{"formula": "MgRe2N4", "sg": "#60", "xc": "r2SCAN meta-GGA", "formation energy [eV/atom]": -0.5}
{"formula": "Sr15LuCu31PdO32", "sg": "Pm", "xc": "B3LYP", "formation energy [eV/atom]": -1.6}